DFT results

When the removal of one surface atom as H2O(g) on amorphous Si2N2O with 1.7 NH2, 3.4 OH and 3.4 NH per nm², after adsorbing 3.4 HF per nm² (1.18 nm² cell) is calculated with r2SCAN+rVV10 (remark: not checked against measurements; a rebuilt layer, which a real surface needn't reach; an upper bound; one patch of a glass that a learned potential made; the starting surface has a lower form), the ΔE_removal at the most favorable site found, with any ligands drawn from the surface is 1.30 eV. When the removal of one surface atom as NF3(g) on initially bare NbN(100), after replacing 2.6 N per nm² by 3 F each (0.78 nm² cell) is calculated with r2SCAN+rVV10 (remark: not checked against measurements; an upper bound), the ΔE_removal at the most favorable site found, with any ligands drawn from the surface is 13.46 eV. When the removal of one surface atom as NH3(g) on GaN(0001), with NH2 on three in four of the top Ga atoms and NH3 on the rest, after adsorbing 1.0 HCl per nm² (1.05 nm² cell) is calculated with rev-vdW-DF2//r2SCAN+rVV10 (remark: not checked against measurements; a rebuilt layer, which a real surface needn't reach; an upper bound; the polar slab has an unscreened field), the ΔE_removal at the most favorable site found, with any ligands drawn from the surface is 1.02 eV. We ran r2SCAN+rVV10 on the removal of one surface atom as GeI2(g) on I-covered Ge(100) at 6.3 I atoms/nm², starting from the clean p(2×2) buckled-dimer surface (surface area of 1.28 nm² per cell) (remark: not checked against measurements; an upper bound) and found that its ΔE_removal at the most favorable site found, with any ligands drawn from the surface is 3.52 eV. When the removal of one surface atom as AlF3(g) on AlN(10-10), with one NH2 on each top Al and one H on each top N, after adsorbing 6.5 HF per nm² (0.93 nm² cell) is calculated with rev-vdW-DF2//r2SCAN+rVV10 (remark: not checked against measurements; an upper bound), the ΔE_removal at the most favorable site found, with any ligands drawn from the surface is 4.16 eV. When the removal of one surface atom as WO2F2(g) on m-WO3(001), clean before modification, with 2.8 O nm⁻² converted to 2 F each (surface area of 1.08 nm² per cell) is calculated with RPBE//r2SCAN+rVV10 (remark: not checked against measurements; an upper bound), the ΔE_removal at the most favorable site found, with any ligands drawn from the surface is 0.65 eV. We ran RPBE//r2SCAN+rVV10 on the removal of one surface atom as LaF3(g) on initially bare hexagonal La2O3(0001) surface with 2 F in place of each of 3.3 O per nm² (surface area of 1.20 nm² per cell) (remark: not checked against measurements; a rebuilt layer, which a real surface needn't reach; an upper bound) and found that its ΔE_removal at the most favorable site found, with any ligands drawn from the surface is 5.31 eV. We ran r2SCAN+rVV10 on the removal of one surface atom as SiI2(g) on initially bare Si(100), with buckled dimers (p(2×2)), after adsorbing 5.1 I per nm² (1.18 nm² cell) (remark: not checked against measurements; an upper bound) and found that its ΔE_removal at the most favorable site found, with any ligands drawn from the surface is 5.45 eV.